Calculated properties

Calculations on gaseous Mo(NMe2)4 (name: tetrakis(dimethylamido)molybdenum) with ωB97M-V//ωB97X-D3(BJ) (remark: the ion is at best metastable) yield a Mo 4d share of the extra electron's orbital in the relaxed anion of 65 %, a N 2p share of the extra electron's orbital in the relaxed anion of 20 %, a Mo 5s share of the extra electron's orbital in the relaxed anion of 6 % and a root-mean-square radius of the extra electron's orbital in the relaxed anion of 1.9 Å.
With PBEsol + Landauer transport, we obtain for the CsCl-type NiAl(110) / one sheet of 2H-TaS2 / CsCl-type NiAl(110) junction (listed from the bottom up, matched at 4:5:4 surface cells, strained by up to 1.4%, each crystal's close-packed rows turned from the last one's by 25° then 25°, taking the sheet's zigzag rows) (remark: the same calculation in r2SCAN missed its lab check on sharp joins of pure metals; an idealized interface) a specific resistance of 9.14 fΩ m², a mean electron reflection probability of 90.4 % and a Landauer conductance per area of 0.09893 ×10¹⁵ S/m².
With r2SCAN on r2SCAN+rVV10 geometries, we obtain for the reaction Si-CH3 + H2O → Si-OH + CH4 of one molecule with one Si-CH3 bond in a-SiC:H with 42 at.% H (modeled as Si40C44H60) (averaged over 3 representative bonds) (remark: barely checked against measurements; the glass is a bond-switching model; probably about 0.2 eV too low, to judge by coupled cluster on molecules) a transition-state energy (relative to the free gas and the empty glass) of 2.38 eV and an activation barrier (from the molecule's lowest state beside the bond) of 2.41 eV.
Calculations on simple cubic Sb (r²SCAN geometry) with r2SCAN + Boltzmann transport with a constant relaxation time (remark: this method missed its lab check on Hall coefficients for a constant mean free path; without dispersion, so weakly bound layers or chains may lie too far apart; the lattice has imaginary phonons at 295 K in one or more functionals) yield an ordinary weak-field Hall coefficient at 295 K (negative if electron-like) of 0.275 ×10⁻¹⁰ m³/C.
With r2SCAN+rVV10//rev-vdW-DF2, we obtain for the reaction Ru(dmpd)2* → Ru(CH3C(CH)CHC(CH2)CH3)(dmpd)* + H* on Ru(10-15) (dmpd: 2,4-dimethylpentadienyl) (remark: the same calculation in rev-vdW-DF2 missed its lab check) an activation barrier from the adsorbed reactant of 0.04 eV and an energy of the transition state relative to the gas-phase reactant of -5.30 eV.
With B3LYP-D4/C-PCM, we obtain for the second transition state in the aqueous cleavage of the Hf-O bond of Hf(OH)3-OSi(OH)3 (a cluster model of a silicate of Hf) by HCl (3 further explicit waters, etchant at 1 mol/L, its parts already together, a path on which the metal first binds the new group; at this point: 2 H transfers) a Hf-O distance (bond to the leaving group) of 2.216 Å and a magnitude of the imaginary frequency of 691 cm-1.
With RPBE//rev-vdW-DF2, we obtain for the reaction (Cp)* → cyclo[CCHCHCHCH]* + H* on Si-terminated C49-TiSi2(021) (axes a < c < b) an activation barrier from the adsorbed reactant of 0.80 eV.
With HSE06 (relaxed in HSE06), we obtain for interstitial H in amorphous In-Ga-Zn oxide (In:Ga:Zn = 2:2:1) (mean over sites) (remark: a learned potential made the glass; not checked against measurements) a lowest single-hop barrier (charge +1, the proton moves to another O) of 0.68 eV.